Formula & System & Functional & Remark & Result \\
\hline
shorted MIM structure with VN(001) plates and a (001)-oriented P4mm BaTiO3 insulator & 17 cation planes thick, ending in TiO2, rock-salt VN strained to fit the film, abrupt single-domain model, planes counted from the interface that the polarization points away from & r²SCAN+rVV10 & not checked against measurements & out-of-plane polar offset Δz(cation–anion) at cation plane 7 0.14 Å; out-of-plane polar offset Δz(cation–anion) at cation plane 8 0.12 Å; out-of-plane polar offset Δz(cation–anion) at cation plane 9 0.13 Å; out-of-plane polar offset Δz(cation–anion) at cation plane 10 0.11 Å; out-of-plane polar offset Δz(cation–anion) at cation plane 11 0.13 Å; out-of-plane polar offset Δz(cation–anion) at cation plane 12 0.10 Å \\
tetragonal-phase (P4mm) PbTiO3(001) with MoO2-terminated SrMoO3(001) top and bottom contacts shorted together & 17 cation planes thick, ending in PbO, cubic perovskite SrMoO3 strained to fit the film, abrupt single-domain model, planes counted from the interface that the polarization points away from & r²SCAN+rVV10 & not checked against measurements & out-of-plane polar offset Δz(cation–anion) at cation plane 7 0.35 Å; out-of-plane polar offset Δz(cation–anion) at cation plane 8 0.27 Å; out-of-plane polar offset Δz(cation–anion) at cation plane 9 0.34 Å; out-of-plane polar offset Δz(cation–anion) at cation plane 10 0.26 Å; out-of-plane polar offset Δz(cation–anion) at cation plane 11 0.32 Å; out-of-plane polar offset Δz(cation–anion) at cation plane 12 0.23 Å \\
a shorted capacitor of wurtzite AlN (0001) between Rh(111) electrodes & 8 cation planes thick, fcc Rh strained to fit the film, abrupt single-domain model, planes counted from the interface that the polarization points away from & r²SCAN+rVV10 & not checked against measurements & out-of-plane polar offset Δz(cation–anion) at cation plane 7 0.59 Å; out-of-plane polar offset Δz(cation–anion) at cation plane 8 0.63 Å \\
Pt(001)/P4mm-PbTiO3(001)/Pt(001) junction in short circuit & 9 cation planes thick, ending in TiO2, fcc Pt strained to fit the film, abrupt single-domain model, planes counted from the interface that the polarization points away from & r²SCAN+rVV10 & not checked against measurements & out-of-plane polar offset Δz(cation–anion) at cation plane 7 0.27 Å; out-of-plane polar offset Δz(cation–anion) at cation plane 8 0.31 Å; out-of-plane polar offset Δz(cation–anion) at cation plane 9 0.33 Å \\
wurtzite Al0.67Sc0.33N(0001) capacitor with short-circuited V(001) electrodes & 8 cation planes thick, ordered alloy with zigzag chains of the rarer cation, bcc V strained to fit the film, single domain, planes counted from the interface that the polarization points away from & r²SCAN+rVV10 & not checked against measurements; the electrode is strained by up to 5.4%; an interface reacted & out-of-plane polar offset Δz(cation–anion) at cation plane 7 0.47 Å; out-of-plane polar offset Δz(cation–anion) at cation plane 8 -0.32 Å \\
wurtzite Al0.67Sc0.33N(0001) capacitor with short-circuited Al(111) electrodes & 8 cation planes thick, ordered alloy with zigzag chains of the rarer cation, fcc Al strained to fit the film, abrupt single-domain model, with 1/3 N removed and 1/3 O added for each outermost cation at its top interface, polarized toward the top interface, planes counted from the interface that the polarization points away from & r²SCAN+rVV10 & not checked against measurements; an electrode reconstructed & out-of-plane polar offset Δz(cation–anion) at cation plane 7 0.48 Å \\
zero-bias junction of w-Al0.67Sc0.33N(0001) with Si-terminated CoSi2(111) on both sides & 8 cation planes thick, ordered alloy with zigzag chains of the rarer cation, fluorite-type CoSi2 strained to fit the film, abrupt single-domain model, polarized from bottom to top, with one N moved from the film's outermost layer into the electrode at the top interface, one per 83 Å², neutral cell, planes counted from the interface that the polarization points away from & r²SCAN+rVV10 & not checked against measurements; an electrode reconstructed & out-of-plane polar offset Δz(cation–anion) at cation plane 7 0.50 Å; out-of-plane polar offset Δz(cation–anion) at cation plane 8 0.59 Å \\
wurtzite Al0.86Sc0.14N(0001) capacitor with short-circuited Pt(111) electrodes & monodomain layer 8 cation planes thick, lower-fraction cation ordered into zigzag chains, abrupt junctions, fcc Pt strained to be commensurate with the layer, plane index rising toward the interface P points to & r²SCAN+rVV10 & not checked against measurements & out-of-plane polar offset Δz(cation–anion) at cation plane 7 0.56 Å; out-of-plane polar offset Δz(cation–anion) at cation plane 8 0.61 Å \\
tetragonal-phase (P4mm) BaTiO3(001) with RuO2-terminated SrRuO3(001) top and bottom contacts shorted together & 17 cation planes thick, ending in BaO, cubic perovskite SrRuO3 strained to fit the film, abrupt single-domain model, with Ca in place of all the outermost cations at its top interface, polarized toward the top interface, planes counted from the interface that the polarization points away from & r²SCAN+rVV10 & not checked against measurements & out-of-plane polar offset Δz(cation–anion) at cation plane 7 0.07 Å; out-of-plane polar offset Δz(cation–anion) at cation plane 8 0.09 Å; out-of-plane polar offset Δz(cation–anion) at cation plane 9 0.07 Å; out-of-plane polar offset Δz(cation–anion) at cation plane 10 0.09 Å; out-of-plane polar offset Δz(cation–anion) at cation plane 11 0.07 Å; out-of-plane polar offset Δz(cation–anion) at cation plane 12 0.09 Å \\
tetragonal-phase (P4mm) BaTiO3(001) with VO2-terminated SrVO3(001) top and bottom contacts shorted together & 17 cation planes thick, ending in BaO, cubic perovskite SrVO3 strained to fit the film, abrupt single-domain model, planes counted from the interface that the polarization points away from & r²SCAN+rVV10 & not checked against measurements & out-of-plane polar offset Δz(cation–anion) at cation plane 7 0.09 Å; out-of-plane polar offset Δz(cation–anion) at cation plane 8 0.11 Å; out-of-plane polar offset Δz(cation–anion) at cation plane 9 0.09 Å; out-of-plane polar offset Δz(cation–anion) at cation plane 10 0.11 Å; out-of-plane polar offset Δz(cation–anion) at cation plane 11 0.09 Å; out-of-plane polar offset Δz(cation–anion) at cation plane 12 0.11 Å \\
a shorted capacitor of wurtzite AlN (0001) between O-ended RuO2(100) electrodes & 8 cation planes thick, rutile RuO2 strained to fit the film, single domain, planes counted from the interface that the polarization points away from & r²SCAN+rVV10 & not checked against measurements; an electrode reconstructed; an interface reacted & out-of-plane polar offset Δz(cation–anion) at cation plane 7 0.56 Å; out-of-plane polar offset Δz(cation–anion) at cation plane 8 0.39 Å \\
short-circuited capacitor of tetragonal P4mm BaTiO3(001) with Co-terminated CoAl(001) electrodes & abrupt interfaces, CsCl-type CoAl strained to match a single-domain, BaO-terminated film of 17 cation planes, numbered from the film face carrying negative bound charge & r²SCAN+rVV10 & not checked against measurements & out-of-plane polar offset Δz(cation–anion) at cation plane 7 0.09 Å; out-of-plane polar offset Δz(cation–anion) at cation plane 8 0.10 Å; out-of-plane polar offset Δz(cation–anion) at cation plane 9 0.08 Å; out-of-plane polar offset Δz(cation–anion) at cation plane 10 0.10 Å; out-of-plane polar offset Δz(cation–anion) at cation plane 11 0.08 Å; out-of-plane polar offset Δz(cation–anion) at cation plane 12 0.10 Å \\
wurtzite GaN(0001) capacitor with short-circuited Pd(111) electrodes & single-domain slab with 8 cation planes, fcc palladium strained to fit it, atomically abrupt interfaces, plane 1 at the tail end of the polarization vector & r²SCAN+rVV10 & not checked against measurements & out-of-plane polar offset Δz(cation–anion) at cation plane 7 0.64 Å; out-of-plane polar offset Δz(cation–anion) at cation plane 8 0.69 Å \\
wurtzite GaN(0001) capacitor with short-circuited Cu(111) electrodes & single-domain slab with 8 cation planes, fcc copper strained to fit it, atomically abrupt interfaces, plane 1 at the tail end of the polarization vector & r²SCAN+rVV10 & not checked against measurements & out-of-plane polar offset Δz(cation–anion) at cation plane 7 0.64 Å; out-of-plane polar offset Δz(cation–anion) at cation plane 8 0.69 Å \\
zero-bias junction of w-GaN(0001) with C-terminated TaC(111) on both sides & 8 cation planes thick, rock-salt TaC strained to fit the film, single domain, planes counted from the interface that the polarization points away from & r²SCAN+rVV10 & not checked against measurements; an interface reacted & out-of-plane polar offset Δz(cation–anion) at cation plane 7 0.65 Å; out-of-plane polar offset Δz(cation–anion) at cation plane 8 0.66 Å \\
zero-bias junction of w-Al0.67Sc0.33N(0001) with Nb-terminated NbN(111) on both sides & t = 8 cation layers, ordered zigzag chains of minority cations, NbN (B1) strained to film, monodomain, abrupt interfaces, layers numbered along +P & r²SCAN+rVV10 & not checked against measurements; the electrode is strained by up to 5.0% & out-of-plane polar offset Δz(cation–anion) at cation plane 7 0.48 Å; out-of-plane polar offset Δz(cation–anion) at cation plane 8 0.45 Å \\
Pt(001)/P4mm-KNbO3(001)/Pt(001) junction in short circuit & 17 cation planes thick, ending in NbO2, fcc Pt strained to fit the film, abrupt single-domain model, planes counted from the interface that the polarization points away from & r²SCAN+rVV10 & not checked against measurements & out-of-plane polar offset Δz(cation–anion) at cation plane 7 0.13 Å; out-of-plane polar offset Δz(cation–anion) at cation plane 8 0.08 Å; out-of-plane polar offset Δz(cation–anion) at cation plane 9 0.13 Å; out-of-plane polar offset Δz(cation–anion) at cation plane 10 0.07 Å; out-of-plane polar offset Δz(cation–anion) at cation plane 11 0.12 Å; out-of-plane polar offset Δz(cation–anion) at cation plane 12 0.07 Å \\
wurtzite ZnO(0001) capacitor with short-circuited Rh(111) electrodes & single-domain slab with 8 cation planes, fcc rhodium strained to fit it, atomically abrupt interfaces, plane 1 at the tail end of the polarization vector & r²SCAN+rVV10 & not checked against measurements & out-of-plane polar offset Δz(cation–anion) at cation plane 7 0.64 Å; out-of-plane polar offset Δz(cation–anion) at cation plane 8 0.71 Å \\
zero-bias junction of w-Al0.75Sc0.25N(0001) with Zr-terminated ZrN(111) on both sides & t = 8 cation layers, ordered zigzag chains of minority cations, ZrN (B1) strained to film, monodomain, abrupt interfaces, layers numbered along +P & r²SCAN+rVV10 & not checked against measurements & out-of-plane polar offset Δz(cation–anion) at cation plane 7 0.57 Å; out-of-plane polar offset Δz(cation–anion) at cation plane 8 0.56 Å \\
wurtzite Al0.67Sc0.33N(0001) capacitor with short-circuited Mo(110) electrodes & 8 cation planes thick, ordered alloy with zigzag chains of the rarer cation, bcc Mo strained to fit the film, abrupt single-domain model, with 2/3 N added for each outermost cation at its top interface, polarized toward the top interface, planes counted from the interface that the polarization points away from & r²SCAN+rVV10 & not checked against measurements & out-of-plane polar offset Δz(cation–anion) at cation plane 7 0.51 Å; out-of-plane polar offset Δz(cation–anion) at cation plane 8 0.56 Å \\
wurtzite Al0.67Sc0.33N(0001) capacitor with Ti-terminated TiB2(0001) electrodes under short-circuit boundary conditions & 8 cation planes thick, ordered alloy with zigzag chains of the rarer cation, AlB2-type TiB2 strained to fit the film, abrupt single-domain model, planes counted from the interface that the polarization points away from & r²SCAN+rVV10 & not checked against measurements; the electrode is strained by up to 6.8% & out-of-plane polar offset Δz(cation–anion) at cation plane 7 0.53 Å; out-of-plane polar offset Δz(cation–anion) at cation plane 8 0.57 Å \\
Pt(001)/P4mm-BaTiO3(001)/Pt(001) junction in short circuit & 17 cation planes thick, ending in BaO, at -1% biaxial strain, fcc Pt strained to fit the film, abrupt single-domain model, planes counted from the interface that the polarization points away from & r²SCAN+rVV10 & not checked against measurements & out-of-plane polar offset Δz(cation–anion) at cation plane 7 0.18 Å; out-of-plane polar offset Δz(cation–anion) at cation plane 8 0.18 Å; out-of-plane polar offset Δz(cation–anion) at cation plane 9 0.18 Å; out-of-plane polar offset Δz(cation–anion) at cation plane 10 0.18 Å; out-of-plane polar offset Δz(cation–anion) at cation plane 11 0.18 Å; out-of-plane polar offset Δz(cation–anion) at cation plane 12 0.18 Å \\
a shorted capacitor of tetragonal (P4mm) BaTiO3 (001) between Ni-ended NiAl(001) electrodes & 17 cation planes thick, ending in BaO, CsCl-type NiAl strained to fit the film, abrupt single-domain model, planes counted from the interface that the polarization points away from & r²SCAN+rVV10 & not checked against measurements & out-of-plane polar offset Δz(cation–anion) at cation plane 7 0.11 Å; out-of-plane polar offset Δz(cation–anion) at cation plane 8 0.13 Å; out-of-plane polar offset Δz(cation–anion) at cation plane 9 0.11 Å; out-of-plane polar offset Δz(cation–anion) at cation plane 10 0.13 Å; out-of-plane polar offset Δz(cation–anion) at cation plane 11 0.11 Å; out-of-plane polar offset Δz(cation–anion) at cation plane 12 0.13 Å \\
a shorted capacitor of wurtzite Al0.67Sc0.33N (0001) between Pt(111) electrodes & 8 cation planes thick, ordered alloy with zigzag chains of the rarer cation, fcc Pt strained to fit the film, abrupt single-domain model, with Al in place of all the outermost cations at its top interface, polarized away from the top interface, planes counted from the interface that the polarization points away from & r²SCAN+rVV10 & not checked against measurements & out-of-plane polar offset Δz(cation–anion) at cation plane 7 0.51 Å; out-of-plane polar offset Δz(cation–anion) at cation plane 8 0.56 Å \\
wurtzite GaN(0001) capacitor with B-terminated TiB2(0001) electrodes under short-circuit boundary conditions & AlB2-structure TiB2 strained onto a film of 8 cation planes, atomically abrupt contacts, single-domain state, plane numbering follows the polarization direction & r²SCAN+rVV10 & not checked against measurements; the electrode is strained by up to 5.2% & out-of-plane polar offset Δz(cation–anion) at cation plane 7 0.66 Å; out-of-plane polar offset Δz(cation–anion) at cation plane 8 0.68 Å \\
short-circuited Ru/wz-Al0.86Sc0.14N/Ru heterostructure with all layers (0001)-oriented & 8 cation planes thick, ordered alloy with zigzag chains of the rarer cation, hcp Ru strained to fit the film, abrupt single-domain model, planes counted from the interface that the polarization points away from & r²SCAN+rVV10 & not checked against measurements & out-of-plane polar offset Δz(cation–anion) at cation plane 7 0.57 Å; out-of-plane polar offset Δz(cation–anion) at cation plane 8 0.60 Å \\
wurtzite AlN(0001) capacitor with short-circuited Pt(111) electrodes & single-domain slab with 16 cation planes, fcc platinum strained to fit it, atomically abrupt interfaces, plane 1 at the tail end of the polarization vector & r²SCAN+rVV10 & not checked against measurements; an electrode reconstructed & out-of-plane polar offset Δz(cation–anion) at cation plane 7 0.59 Å; out-of-plane polar offset Δz(cation–anion) at cation plane 8 0.59 Å; out-of-plane polar offset Δz(cation–anion) at cation plane 9 0.59 Å; out-of-plane polar offset Δz(cation–anion) at cation plane 10 0.59 Å; out-of-plane polar offset Δz(cation–anion) at cation plane 11 0.59 Å; out-of-plane polar offset Δz(cation–anion) at cation plane 12 0.59 Å \\
tetragonal-phase (P4mm) PbTiO3(001) with SrO-terminated SrRuO3(001) top and bottom contacts shorted together & 17 cation planes thick, ending in TiO2, cubic perovskite SrRuO3 strained to fit the film, abrupt single-domain model, with Al in place of all the outermost cations at its top interface, polarized toward the top interface, reached by spontaneous reversal from the opposite polarity, planes counted from the interface that the polarization points away from & r²SCAN+rVV10 & not checked against measurements & out-of-plane polar offset Δz(cation–anion) at cation plane 7 0.28 Å; out-of-plane polar offset Δz(cation–anion) at cation plane 8 0.37 Å; out-of-plane polar offset Δz(cation–anion) at cation plane 9 0.28 Å; out-of-plane polar offset Δz(cation–anion) at cation plane 10 0.37 Å; out-of-plane polar offset Δz(cation–anion) at cation plane 11 0.29 Å; out-of-plane polar offset Δz(cation–anion) at cation plane 12 0.37 Å \\
short-circuited MIM structure (insulator: wurtzite AlN(0001), electrodes: RuAl(110)) & CsCl-structure RuAl strained onto a film of 8 cation planes, atomically abrupt contacts, single-domain state, plane numbering follows the polarization direction & r²SCAN+rVV10 & not checked against measurements; the electrode is strained by up to 6.2%; an electrode reconstructed & out-of-plane polar offset Δz(cation–anion) at cation plane 7 0.59 Å; out-of-plane polar offset Δz(cation–anion) at cation plane 8 0.63 Å \\
short-circuited capacitor of tetragonal P4mm KNbO3(001) with Co-terminated CoAl(001) electrodes & abrupt interfaces, CsCl-type CoAl strained to match a single-domain, KO-terminated film of 17 cation planes, numbered from the film face carrying negative bound charge & r²SCAN+rVV10 & not checked against measurements & out-of-plane polar offset Δz(cation–anion) at cation plane 7 0.06 Å; out-of-plane polar offset Δz(cation–anion) at cation plane 8 0.11 Å; out-of-plane polar offset Δz(cation–anion) at cation plane 9 0.06 Å; out-of-plane polar offset Δz(cation–anion) at cation plane 10 0.11 Å; out-of-plane polar offset Δz(cation–anion) at cation plane 11 0.06 Å; out-of-plane polar offset Δz(cation–anion) at cation plane 12 0.11 Å \\
zero-bias junction of w-AlN(0001) with Si-terminated CoSi2(111) on both sides & 8 cation planes thick, fluorite-type CoSi2 strained to fit the film, abrupt single-domain model, planes counted from the interface that the polarization points away from & r²SCAN+rVV10 & not checked against measurements; an electrode reconstructed & out-of-plane polar offset Δz(cation–anion) at cation plane 7 0.59 Å; out-of-plane polar offset Δz(cation–anion) at cation plane 8 0.63 Å \\
zero-bias junction of w-Al0.67Sc0.33N(0001) with Si-terminated NiSi2(111) on both sides & 8 cation planes thick, ordered alloy with zigzag chains of the rarer cation, fluorite-type NiSi2 strained to fit the film, abrupt single-domain model, polarized from bottom to top, with one N moved from the film's outermost layer into the electrode at the bottom interface, one per 83 Å², neutral cell, planes counted from the interface that the polarization points away from & r²SCAN+rVV10 & not checked against measurements; an electrode reconstructed; the defect is spread over several sites & out-of-plane polar offset Δz(cation–anion) at cation plane 7 0.50 Å; out-of-plane polar offset Δz(cation–anion) at cation plane 8 0.55 Å \\